PET-OMat-S (machine-learned potential) run on V6RuCo [Pm-3], +0.5% uniaxial strain along [001] finished: strain energy = 0.312 meV per atom, stress along the uniaxial loading direction (positive for tension) = 1.533 GPa
PET-OMAD-S (machine-learned potential) run on Ta5Rh [Cmmm], +2% uniaxial strain along [100] finished: strain energy = 2.497 meV per atom, stress along the uniaxial loading direction (positive for tension) = 2.357 GPa
PET-OMat-S (machine-learned potential) run on Y4SeO2 [R-3m], +1% biaxial strain in the (11-20) plane finished: strain energy = 2.013 meV per atom, ⟨σ∥⟩ (tension positive) = 1.558 GPa
PET-OMat-S (machine-learned potential) run on SnPb2TeO4Br2 [Amm2], -1.2% biaxial strain in the (100) plane finished: strain energy = 1.643 meV per atom, ⟨σ∥⟩ (tension positive) = -1.078 GPa